Computed values

one-shot HSE06 on r2SCAN+rVV10 orbitals and geometries predicts that a free-standing (101) film of 8 cation layers cut from tetragonal (P42/nmc) Hf0.5Zr0.5O2 (indexed on a 3.6 × 3.6 × 5.2 Å cell, Hf and Zr in alternate planes, bare) (remark: not checked against measurements; the k-mesh can miss a band edge) has a χ (bulk CBM, two-surface average) of 2.29 eV.
r2SCAN+rVV10 predicts that Pca2₁ HfO2 with 6.25% Ce on the cation sites ((001) film at +3% biaxial strain, one quasi-random Hf30Ce2O64 cell, single domain, axis 1 the long one and 3 along the polarization as counted from fluorite) (remark: not checked against measurements) has an e33 of -2.61 C m⁻², an e31 of -4.14 C m⁻², an e32 of -2.26 C m⁻², an e15 of -0.79 C m⁻² and an e24 of 0.25 C m⁻².
scalar-relativistic r2SCAN gives an isolated pair of neutral Be and Ti atoms (lowest electronic state found, positive if the Ti end is positive) a μ at 0.7 Å separation of 3.18 D, a μ at 0.8 Å separation of 3.74 D, a μ at 0.9 Å separation of 4.11 D, a μ at 1 Å separation of 4.28 D, a μ at 1.1 Å separation of 4.29 D and a μ at 1.2 Å separation of 4.11 D.
r2SCAN+rVV10 gives the reaction N-H* + Hf(NMe2)4 → N-Hf(NMe2)3* + HNMe2 (Hf(NMe2)4 = tetrakis(dimethylamido)hafnium) at a full inhibitor layer of HCOOH (bound by HCOOH + NH2* → CHO2* + NH3; 4.3 per nm²), less one molecule per cell, on amorphous Si3N4 with surface densities of 4.3 NH2 and 4.3 NH per nm² (1.16 nm² cell) (remark: not checked against measurements; an unconfirmed saddle; its edge-sharing tetrahedra may be unusually reactive; one patch of a glass that a learned potential made; the slab has a lower form) a transition-state energy relative to the separated reactants of -0.49 eV, a transition-state energy relative to the adsorbed state of 0.64 eV and an inhibitor-induced shift in transition-state energy (inhibited minus uninhibited surface, each at its best site) of 0.42 eV.
PBEsol gives an (100)-oriented 180° domain boundary in polar orthorhombic HfO2, space group Pca2_1 (with the tetragonal pattern reversed and the polar layers shifted by half a cell) (remark: not checked against measurements) an EDW of 813.2 mJ/m², an areal energy barrier for the whole domain wall to move by one step, oxygen not leaving its cation tetrahedron of 319.6 mJ/m² and a polarization jump across the domain wall, O kept within its cation tetrahedron of 108.7 μC/cm².
r2SCAN gives an O atom (bonded to 1 In and 2 Ga; 3.78 Å from the defect) at interstitial H (charge -1; as H on metal; nearest metals In at 2.0 Å, Ga at 2.1 Å, In at 2.2 Å, Ga at 2.6 Å and Ga at 3.0 Å) in amorphous multicomponent oxide with In, Ga and Zn cations in a mole ratio of 2:2:1 (remark: such values missed their lab check; a learned potential made the glass; usually not the lowest form at this charge) a ¹⁷O QCC (C_Q) of 4.56 MHz and an asymmetry parameter of the nuclear quadrupole interaction of 0.69.
r2SCAN-D4/SMD//B3LYP-D4 with no outer waters and a literature proton hydration energy gives the aqueous-phase deprotonation [Sn(OH)(H2O)5]³⁺ → [Sn(OH)2(H2O)4]²⁺ + H⁺ (remark: the same calculation in ωB97M-V/SMD missed its lab check; the method's mean absolute error on like measurements is 4.0 log units) a −log Ka at 25 °C of -13.7.
harmonic transition-state theory on r2SCAN+rVV10//rev-vdW-DF2 predicts that the reaction CH2CCH* → CHCCH* + H* on Mo(321) (remark: the same calculation in rev-vdW-DF2 missed its lab check on barriers) has a log10 kf(200 °C) in s⁻¹ of 8.4, a log10 kf(300 °C) in s⁻¹ of 9.2, a log10 kf(400 °C) in s⁻¹ of 9.8 and a common logarithm of the rate constant of the back reaction in s⁻¹ per site, at 300 °C and unit coverages of 3.6.
r2SCAN+rVV10//rev-vdW-DF2 predicts that the (110) surface of PtAl2 (space group Fm-3m) (remark: not checked against measurements) has a workfunction of 4.63 eV.
ωB97X-D3(BJ) predicts that the gas-phase silylation reaction IrH(CO)4 + Si2H6 → Ir(SiH3)(CO)4 + SiH4 has an activation entropy at 298 K and 1 bar relative to the separated reactants on the singlet surface of -147.1 J/(mol K) and a zero-point vibrational energy contribution to the enthalpy of activation from separated reactants along the singlet path of -8.1 kJ mol⁻¹.
HSE06 gives α-HgNa (r2SCAN structure, axes c < a < b) a Sharvin conductance per unit area through the (111) plane of 0.466 ×10¹⁵ S/m².
r2SCAN+rVV10 gives a C atom (in C2H5; bonded to 3 H and C, and to Ti of the surface) of reacted GaEt3 (split into C4H10Ga (on Si and Ti) and C2H5 (on Si and Ti)) on clean (001) face of TiSi2 in the C54 structure (coverage 0.64 per nm²) (remark: the thin slab distorts; the surface is metastable, as it has a lower form; other products may be lower) a d_min(C–H) of 1.09 Å, a max. C-H bond distance of 1.11 Å, a C–C bond length of 1.53 Å, a distance from adsorbate C to the bonded surface Ti atom of 2.68 Å and a z − z(top heavy atom of the adsorbate-free surface) of 2.5 Å.